We ran r2SCAN on a (0001) film of Pb (about 15 Å thick) and found that its work function is 3.83 eV. When a tellurium-for-selenium substitution (TeSe) (site 3 of 4) in HfSn3Se8 (P2/m) (substituted fraction x = 1/16) is calculated with PBE+D3(BJ), the density of states within about 0.4 eV of the Fermi level is 0.187 states/eV per atom. When HfSnS4 (P21) is calculated with PET-OMAD-S (machine-learned potential), the shear modulus (Hill average) is 31.90 GPa, the Young's modulus (Hill average) is 84.29 GPa, the Poisson's ratio (Hill average) is 0.321, the longitudinal speed of sound in a polycrystal is 4.661 km/s, the transverse speed of sound in a polycrystal is 2.393 km/s and the elastic Debye temperature is 288.6 K. We ran rev-vdW-DF2 on a vanadium-for-tungsten substitution (site 2 of 2) in W3MoTe8 (P-6m2) (substituted fraction x = 1/9) (remark: doubtful: the moment doesn't fit the electron count, so bands are partly filled on this k-mesh) and found that its net spin moment of the cell is 0.624 μB and its largest spin moment on one atom is 0.331 μB. We ran r2SCAN on GaIn2P2As (Cm) and found that its hole mass (harmonic mean over directions) is 0.144 m_e. When neutral antisite phosphorus on the arsenic sublattice (PAs) (site 1 of 2) in In3Ga2P3As2 (Cm) (supercell of 30 atoms) is calculated with HSE06@PBE, the calculated widest gap near the Fermi level is 0.847 eV and the calculated gap between filled and empty levels is 0.847 eV. When a cesium-for-potassium substitution (CsK) in KCl (Pm-3m) (substituted fraction x = 1/16) is calculated with MACE-MPA-0 (machine-learned potential), the substitution energy is 0.14 eV. When the (100) surface of SrPdZnSi2 (I-4m2) (6.4 Å film) is calculated with LDA (remark: doubtful: it includes the strain energy of another functional's geometry), the surface energy is 1.26 J/m2. When ZrTiVN3 (P3m1) is calculated with PBEsol, the density of states within about 0.4 eV of the Fermi level is 0.517 states/eV per atom. When the (010) surface of Pb3SSeTe (Imm2) (9.5 Å film) is calculated with PBE, the mean distance to the nearest neighbour is 2.953 Å, the distance between the film's outermost nuclei is 6.525 Å and the shortest distance between two atoms is 2.843 Å. We ran HSEsol on neutral antisite germanium on the hafnium sublattice (GeHf) in HfGeO4 (Cmmm) (biaxial ε∥ = -0.8%, (010) plane in the ordered lattice's basis, cell size 24 atoms) and found that its calculated widest gap near the Fermi level is 3.448 eV and its calculated gap between filled and empty levels is 3.448 eV. We ran RPBE on an In2AlP2As(11-20) slab (P3m1) (8.2 Å slab) (remark: doubtful: it includes the strain energy of another functional's geometry) and found that its surface energy is 0.43 J/m2.